Formula & Case & Theory & Remark & Result \\
\hline
amorphous mixed oxide of indium, gallium and zinc in the atomic proportions 4:1:1 & In atom (with a share of the trapped electrons; neighbours O at 2.07, 2.21, 2.21, 2.38 and 2.42 Å; nearest metal Ga at 2.86 Å; 1.81 Å from the defect) at an O vacancy holding one H (charge -1; as H on metal; the missing O was bonded to 4 In; nearest metals Ga at 1.7 Å, In at 1.7 Å, In at 1.8 Å, In at 3.2 Å and Zn at 3.6 Å) & LAK ΔSCF on r2SCAN geometries & not checked against measurements; a learned potential made the glass; it may ionize in a larger cell; metals trap two of the electrons, and in HSE06 such forms are almost never as stable as charge +1; without the cell's charged background, about 0.2 eV higher per unit of positive charge & core-level In 3d binding-energy shift (relative to its element's mean in the defect-free film) -0.14 eV \\
amorphous In-Ga oxide (In:Ga = 3:1) & In atom (neighbours O at 2.05, 2.13, 2.14, 2.25, 2.31 and 2.31 Å; nearest metal Ga at 3.14 Å), defect-free, quenched sample 1 & HSE06 ΔSCF on r2SCAN geometries & not checked against measurements; a learned potential made the glass & core-level In 3d binding-energy shift (relative to its element's mean in the defect-free film) 0.22 eV \\
amorphous mixed oxide of indium, gallium and zinc in the atomic proportions 2:1:3 & In atom (neighbours O at 2.10, 2.12, 2.16, 2.26 and 2.31 Å; nearest metal Ga at 3.10 Å; 2.56 Å from the defect) at interstitial H (charge +1; as a hydroxyl; nearest metals Ga at 2.4 Å, In at 2.6 Å, In at 2.7 Å, In at 2.8 Å and In at 3.1 Å) & r2SCAN ΔSCF & not checked against measurements; a learned potential made the glass; without the cell's charged background, about 0.2 eV higher per unit of positive charge & core-level In 3d binding-energy shift (relative to its element's mean in the defect-free film) 0.55 eV \\
amorphous In-Ga-Zn oxide (In:Ga:Zn = 1:1:2) & In atom (with a share of the trapped electrons; neighbours O at 2.13, 2.15, 2.19 and 2.31 Å; nearest metal Zn at 2.72 Å; 4.12 Å from the defect) at interstitial H (charge -1; as a hydroxyl; nearest metals Zn at 2.5 Å, In at 2.6 Å, Zn at 2.6 Å, Zn at 2.9 Å and Zn at 3.0 Å) & r2SCAN ΔSCF & not checked against measurements; a learned potential made the glass; it may ionize in a larger cell; metals trap two of the electrons, and in HSE06 such forms are almost never as stable as charge +1; includes a lasting rearrangement of the glass; without the cell's charged background, about 0.2 eV higher per unit of positive charge & core-level In 3d binding-energy shift (relative to its element's mean in the defect-free film) -0.64 eV \\
glassy In$_{2}$O$_{3}$ & In atom (neighbours O at 2.03, 2.05, 2.15, 2.20 and 2.22 Å; nearest metal In at 3.12 Å; 2.31 Å from the defect) at an O vacancy (charge +2; the missing O was bonded to 4 In; nearest metals In at 1.9 Å, In at 2.3 Å, In at 2.6 Å, In at 2.8 Å and In at 3.0 Å) & r2SCAN ΔSCF & not checked against measurements; a learned potential made the glass; without the cell's charged background, about 0.2 eV higher per unit of positive charge & core-level In 3d binding-energy shift (relative to its element's mean in the defect-free film) 0.47 eV \\
amorphous InGaZnO4 of low density (5.24 g/cm³) & In atom (with a share of the trapped electrons; neighbours O at 2.04 and 2.19 Å; nearest metal In at 2.86 Å; 1.75 Å from the defect) at an O vacancy (charge 0; the missing O was bonded to 2 In and 2 Zn; nearest metals In at 1.8 Å, In at 2.2 Å, Zn at 2.5 Å and Zn at 2.6 Å) & r2SCAN ΔSCF & not checked against measurements; a learned potential made the glass & core-level In 3d binding-energy shift (relative to its element's mean in the defect-free film) 0.69 eV \\
In-Zn-O in the amorphous phase (In:Zn at. ratio 1:3) & In atom (with a share of the trapped electrons; neighbours O at 2.12, 2.14, 2.23 and 2.27 Å; nearest metal Zn at 2.65 Å; 2.04 Å from the defect) at an O vacancy holding one H (charge -1; as H on metal; the missing O was bonded to 1 In and 3 Zn; nearest metals Zn at 1.5 Å, Zn at 1.8 Å, In at 2.0 Å, Zn at 2.5 Å and Zn at 3.1 Å) & r2SCAN ΔSCF & not checked against measurements; a learned potential made the glass; it may ionize in a larger cell; metals trap two of the electrons, and in HSE06 such forms are almost never as stable as charge +1; without the cell's charged background, about 0.2 eV higher per unit of positive charge & core-level In 3d binding-energy shift (relative to its element's mean in the defect-free film) -0.10 eV \\
amorphous mixed oxide of indium, gallium and zinc in the atomic proportions 2:1:2 & In atom (neighbours O at 2.00, 2.06, 2.08 and 2.12 Å; nearest metal Ga at 3.15 Å; 2.1 Å from the defect) at an O vacancy (charge +2; the missing O was bonded to 3 In and 1 Zn; nearest metals In at 2.1 Å, Zn at 2.1 Å, In at 2.3 Å, In at 2.7 Å and In at 3.3 Å) & LAK ΔSCF on r2SCAN geometries & not checked against measurements; a learned potential made the glass; without the cell's charged background, about 0.2 eV higher per unit of positive charge & core-level In 3d binding-energy shift (relative to its element's mean in the defect-free film) 0.55 eV \\
amorphous In-Ga-Zn oxide (In:Ga:Zn = 1:4:1) & In atom (with a share of the trapped electrons; neighbours O at 2.09, 2.14, 2.24, 2.31 and 2.59 Å; nearest metal In at 2.82 Å; 3.92 Å from the defect) at interstitial H (charge -1; as a hydroxyl; nearest metals Ga at 2.4 Å, Ga at 2.5 Å, In at 2.6 Å, Ga at 2.7 Å and In at 2.9 Å) & LAK ΔSCF on r2SCAN geometries & not checked against measurements; a learned potential made the glass; metals trap two of the electrons, and in HSE06 such forms are almost never as stable as charge +1; includes a lasting rearrangement of the glass; without the cell's charged background, about 0.2 eV higher per unit of positive charge & core-level In 3d binding-energy shift (relative to its element's mean in the defect-free film) -0.43 eV \\
amorphous mixed oxide of indium, gallium and zinc in the atomic proportions 1:3:2 & In atom (with a share of the trapped electrons; neighbours O at 2.13, 2.17 and 2.17 Å; nearest metal Ga at 2.63 Å; 3.52 Å from the defect) at interstitial H (charge -1; as a hydroxyl; nearest metals Zn at 2.6 Å, Ga at 2.6 Å, Ga at 2.7 Å, In at 3.3 Å and In at 3.3 Å) & HSE06 ΔSCF on r2SCAN geometries & not checked against measurements; a learned potential made the glass; metals trap two of the electrons, and in HSE06 such forms are almost never as stable as charge +1; without the cell's charged background, about 0.2 eV higher per unit of positive charge & core-level In 3d binding-energy shift (relative to its element's mean in the defect-free film) -0.54 eV \\
amorphous mixed oxide of indium, gallium and zinc in the atomic proportions 10:1:1 & In atom (neighbours O at 2.08, 2.12, 2.18 and 2.31 Å; H at 1.80 Å; nearest metal In at 3.17 Å; 1.8 Å from the defect) at an O vacancy holding one H (charge -1; as H on metal; the missing O was bonded to 4 In; nearest metals In at 2.2 Å, In at 2.4 Å, In at 2.5 Å, In at 2.6 Å and In at 2.6 Å) & LAK ΔSCF on r2SCAN geometries & not checked against measurements; a learned potential made the glass; it may ionize in a larger cell; metals trap two of the electrons, and in HSE06 such forms are almost never as stable as charge +1; without the cell's charged background, about 0.2 eV higher per unit of positive charge & core-level In 3d binding-energy shift (relative to its element's mean in the defect-free film) 0.21 eV \\
amorphous mixed oxide of indium, gallium and zinc in the atomic proportions 3:1:2 & In atom (with a share of the trapped electrons; neighbours O at 2.15, 2.27, 2.29 and 2.35 Å; nearest metal Zn at 2.70 Å; 1.93 Å from the defect) at an O vacancy (charge 0; the missing O was bonded to 3 In and 1 Zn; nearest metals Zn at 1.6 Å, In at 1.9 Å, In at 2.5 Å, In at 2.9 Å and In at 3.1 Å) & LAK ΔSCF on r2SCAN geometries & not checked against measurements; a learned potential made the glass; it may ionize in a larger cell & core-level In 3d binding-energy shift (relative to its element's mean in the defect-free film) -0.50 eV \\
amorphous In-Ga-Zn oxide (In:Ga:Zn = 3:2:1) & In atom (neighbours O at 2.01, 2.05, 2.08 and 2.11 Å; nearest metal Ga at 3.21 Å; 2.72 Å from the defect) at an O vacancy (charge +2; the missing O was bonded to 4 In; nearest metals In at 2.4 Å, In at 2.6 Å, In at 2.6 Å, In at 2.7 Å and Ga at 3.8 Å) & r2SCAN ΔSCF & not checked against measurements; a learned potential made the glass; without the cell's charged background, about 0.2 eV higher per unit of positive charge & core-level In 3d binding-energy shift (relative to its element's mean in the defect-free film) 0.68 eV \\
In-Ga-O in the amorphous phase (In:Ga at. ratio 1:1) & In atom (neighbours O at 2.05, 2.09, 2.16, 2.22 and 2.23 Å; nearest metal In at 3.29 Å; 1.92 Å from the defect) at an O vacancy (charge +2; the missing O was bonded to 3 In; nearest metals In at 1.9 Å, In at 2.3 Å, In at 2.4 Å, In at 3.1 Å and Ga at 3.2 Å) & r2SCAN ΔSCF & not checked against measurements; a learned potential made the glass; without the cell's charged background, about 0.2 eV higher per unit of positive charge & core-level In 3d binding-energy shift (relative to its element's mean in the defect-free film) 0.16 eV \\
In-Zn-O in the amorphous phase (In:Zn at. ratio 2:1) & In atom (neighbours O at 2.07, 2.07, 2.11, 2.16 and 2.36 Å; nearest metal Zn at 3.11 Å; 2.34 Å from the defect) at an O vacancy (charge +2; the missing O was bonded to 4 In; nearest metals In at 2.0 Å, In at 2.1 Å, In at 2.3 Å, In at 2.6 Å and In at 3.4 Å) & LAK ΔSCF on r2SCAN geometries & not checked against measurements; a learned potential made the glass; without the cell's charged background, about 0.2 eV higher per unit of positive charge & core-level In 3d binding-energy shift (relative to its element's mean in the defect-free film) 0.15 eV \\
amorphous In-Ga-Zn oxide (In:Ga:Zn = 2:2:1) & random atom, defect-free & HSE06 ΔSCF on r2SCAN geometries & not checked against measurements; a learned potential made the glass & core-level In 3d binding-energy shift (relative to its element's mean in the defect-free film, mean over 16 sites) 0.00 eV; core-level In 3d binding-energy shift (relative to its element's mean in the defect-free film, lowest of 16 sites) -0.46 eV; core-level In 3d binding-energy shift (relative to its element's mean in the defect-free film, highest of 16 sites) 0.53 eV; scatter (1σ) of the core-level In 3d binding-energy shift (over 16 sites) 0.29 eV; core-level In 3d binding-energy shift (relative to its element's mean in the defect-free film, mean over the 4 sites where it's bonded to 5 O) 0.28 eV; core-level In 3d binding-energy shift (relative to its element's mean in the defect-free film, mean over the 12 sites where it's bonded to 6 O) -0.10 eV \\
HfO$_{2}$ on the In-terminated InAs(001) surface & In atom (bonded to 3 O at 2.18 to 2.21 Å and 2 As at 2.69 to 2.76 Å; 0.3 Å into the InAs from the interface) in a stack & HSE06 ΔSCF & atoms' shifts narrowly missed their lab check; one small model of the interface & core-level In 3d binding-energy shift (relative to the mean line inside the InAs) 0.06 eV \\
amorphous mixed oxide of indium, gallium and zinc in the atomic proportions 1:1:4 & random atom, without defects & HSE06 ΔSCF on r2SCAN geometries & not checked against measurements; a learned potential made the glass & core-level In 3d binding-energy shift (relative to its element's mean in the defect-free film, highest of 8 sites) 0.36 eV; scatter (1σ) of the core-level In 3d binding-energy shift (over 8 sites) 0.25 eV; core-level O 1s binding-energy shift (relative to its element's mean in the defect-free film, mean over 32 sites) -0.03 eV; core-level O 1s binding-energy shift (relative to its element's mean in the defect-free film, lowest of 32 sites) -0.67 eV; core-level O 1s binding-energy shift (relative to its element's mean in the defect-free film, highest of 32 sites) 0.86 eV; scatter (1σ) of the core-level O 1s binding-energy shift (over 32 sites) 0.37 eV \\
In-Ga-O in the amorphous phase (In:Ga at. ratio 2:1) & In atom (neighbours O at 2.05, 2.08, 2.15, 2.17 and 2.25 Å; nearest metal Ga at 3.01 Å; 2.56 Å from the defect) at interstitial H (charge +1; as a hydroxyl; nearest metals In at 2.5 Å, In at 2.6 Å, Ga at 2.6 Å, In at 2.6 Å and In at 2.7 Å) & LAK ΔSCF on r2SCAN geometries & not checked against measurements; a learned potential made the glass; without the cell's charged background, about 0.2 eV higher per unit of positive charge & core-level In 3d binding-energy shift (relative to its element's mean in the defect-free film) 0.34 eV \\
In-Zn-O in the amorphous phase (In:Zn at. ratio 1:5) & In atom (with a share of the trapped electrons; neighbours O at 2.17, 2.22 and 2.27 Å; nearest metal Zn at 2.80 Å; 4.38 Å from the defect) at interstitial H (charge -1; as a hydroxyl; nearest metals Zn at 2.4 Å, Zn at 2.4 Å, Zn at 2.6 Å, Zn at 2.8 Å and Zn at 2.9 Å) & HSE06 ΔSCF on r2SCAN geometries & not checked against measurements; a learned potential made the glass; it may ionize in a larger cell; metals trap two of the electrons, and in HSE06 such forms are almost never as stable as charge +1; includes a lasting rearrangement of the glass; without the cell's charged background, about 0.2 eV higher per unit of positive charge & core-level In 3d binding-energy shift (relative to its element's mean in the defect-free film) -0.46 eV \\
a-SiO$_{2}$/a-InGaZnO$_{4}$ stack (model 2) & In atom (bonded to 5 O at 2.06 to 2.25 Å; 2.7 Å from the defect's centre; 0.3 Å into the amorphous InGaZnO4 from the interface) at an O vacancy with added H (charge +3; 0.4 Å into the amorphous InGaZnO4 from the interface) in a stack & PBEsol ΔSCF on HSE06 geometries & atoms' shifts narrowly missed their lab check; one small model of the interface; includes a wider rearrangement of the stack; atoms move off their sites; the passivant doesn't stay bonded at the defect; a final state kept from drawing electrons into an empty level & core-level In 3d binding-energy shift (relative to the same atom without the defect) 1.25 eV; initial-state part of the In 3d shift (relative to the same atom without the defect) 1.43 eV; final-state (screening) part of the In 3d shift (relative to the same atom without the defect) -0.18 eV \\
amorphous mixed oxide of indium, gallium and zinc in the atomic proportions 3:1:1 & In atom (neighbours O at 2.08, 2.20, 2.22, 2.25 and 2.46 Å; H at 1.79 Å; nearest metal Zn at 2.87 Å; 1.79 Å from the defect) at interstitial H (charge -1; as H on metal; nearest metals In at 1.8 Å, Zn at 1.9 Å, Ga at 2.7 Å, In at 2.9 Å and In at 3.3 Å) & LAK ΔSCF on r2SCAN geometries & not checked against measurements; a learned potential made the glass; usually not the lowest form at this charge; without the cell's charged background, about 0.2 eV higher per unit of positive charge & core-level In 3d binding-energy shift (relative to its element's mean in the defect-free film) -0.35 eV \\
amorphous In-Ga-Zn oxide (In:Ga:Zn = 2:1:1) & In atom (with a share of the trapped electrons; neighbours O at 2.10, 2.11, 2.13 and 2.54 Å; nearest metal In at 2.98 Å; 1.7 Å from the defect) at an O vacancy (charge 0; the missing O was bonded to 4 In; nearest metals In at 1.7 Å, In at 1.9 Å, In at 2.4 Å, In at 2.7 Å and In at 3.6 Å) & r2SCAN ΔSCF & not checked against measurements; a learned potential made the glass & core-level In 3d binding-energy shift (relative to its element's mean in the defect-free film) -0.36 eV \\
HfO$_{2}$ on InGaZnO$_{4}$ (both amorphous) & In atom (bonded to 5 O at 2.13 to 2.33 Å; 0.9 Å into the amorphous InGaZnO4 from the interface) in a stack & HSE06 ΔSCF & atoms' shifts narrowly missed their lab check; one small model of the interface & core-level In 3d binding-energy shift (relative to the mean line inside the amorphous InGaZnO4) 0.13 eV \\
amorphous In-Ga-Zn oxide (In:Ga:Zn = 4:2:3) & In atom (with a share of the trapped electrons; neighbours O at 2.12, 2.16, 2.18 and 2.20 Å; nearest metal In at 3.09 Å; 2.07 Å from the defect) at an O vacancy (charge 0; the missing O was bonded to 3 In and 1 Zn; nearest metals In at 1.7 Å, In at 2.1 Å, Zn at 2.4 Å, In at 2.7 Å and Zn at 3.1 Å) & r2SCAN ΔSCF & not checked against measurements; a learned potential made the glass; it may ionize in a larger cell & core-level In 3d binding-energy shift (relative to its element's mean in the defect-free film) -0.73 eV \\
Al$_{2}$O$_{3}$ on In$_{3}$GaZn$_{2}$O$_{8}$ (both amorphous) & In atom (bonded to 4 O at 2.14 to 2.29 Å and 1 Zn at 2.60 Å; 2.2 Å from the defect's centre; 4.6 Å into the amorphous In3GaZn2O8 from the interface) at an O vacancy (charge 0; 2.8 Å into the amorphous In3GaZn2O8 from the interface) in a stack & PBEsol ΔSCF on HSE06 geometries & atoms' shifts narrowly missed their lab check; one small model of the interface; includes a wider rearrangement of the stack & core-level In 3d binding-energy shift (relative to the same atom without the defect) -0.68 eV; initial-state part of the In 3d shift (relative to the same atom without the defect) -0.25 eV; final-state (screening) part of the In 3d shift (relative to the same atom without the defect) -0.43 eV \\
In-Ga-O in the amorphous phase (In:Ga at. ratio 1:5) & In atom (with a share of the trapped electrons; neighbours O at 2.09, 2.21, 2.27 and 2.51 Å; nearest metal In at 2.77 Å; 4.6 Å from the defect) at interstitial H (charge -1; as a hydroxyl; nearest metals Ga at 2.4 Å, Ga at 2.7 Å, In at 2.7 Å, Ga at 2.9 Å and Ga at 3.6 Å) & HSE06 ΔSCF on r2SCAN geometries & not checked against measurements; a learned potential made the glass; metals trap two of the electrons, and in HSE06 such forms are almost never as stable as charge +1; includes a lasting rearrangement of the glass; without the cell's charged background, about 0.2 eV higher per unit of positive charge & core-level In 3d binding-energy shift (relative to its element's mean in the defect-free film) -0.47 eV \\
amorphous mixed oxide of indium, gallium and zinc in the atomic proportions 5:1:6 & In atom (with a share of the trapped electrons; neighbours O at 2.07, 2.11 and 2.14 Å; H at 2.40 Å; nearest metal In at 2.79 Å; 2.09 Å from the defect) at an O vacancy holding one H (charge -1; as H on metal; the missing O was bonded to 2 In and 2 Zn; nearest metals Zn at 2.0 Å, Zn at 2.1 Å, In at 2.1 Å, In at 2.3 Å and In at 3.7 Å) & r2SCAN ΔSCF & not checked against measurements; a learned potential made the glass; metals trap two of the electrons, and in HSE06 such forms are almost never as stable as charge +1; includes a lasting rearrangement of the glass; without the cell's charged background, about 0.2 eV higher per unit of positive charge & core-level In 3d binding-energy shift (relative to its element's mean in the defect-free film) -0.16 eV \\